Computed values

Q: What does optB88-vdW give for TlCdInI3Br3 (P1)?
A: The energy of mixing from TlCdInBr6 and TlCdInI6 in the P312 structure is -2.655 meV/atom.

Task: estimate the optB88-vdW result for monoclinic TlCdInI₂Br₄ (C2).
Answer: energy of mixing from TlCdInBr6 and TlCdInI6 in the P312 structure -1.425 meV/atom